Calculations on NiCrSe4 in C2/m with r²SCAN+rVV10 (remark: metallic, and in good metals electrons carry most of the heat) yield a bulk-to-shear modulus ratio of 3.01, a longitudinal wave velocity of 3.39 km/s, a transverse wave speed c_T of 1.62 km/s, a v_m of 1.83 km/s, a Debye characteristic temperature of 202 K and a theoretical minimum κ_L of 0.51 W/(m K).